First-principles data

We ran r2SCAN meta-GGA on tetragonal Rh₆WMg in P4/mmm and found that its density of states within about 0.4 eV of the Fermi level is 0.795 states/eV per atom.
When a (110)-oriented tetragonal Al₅Fe₃ surface in P4/mmm (8.3 Å film) is calculated with r2SCAN meta-GGA (remark: doubtful), the calculated band gap is 0.00 eV.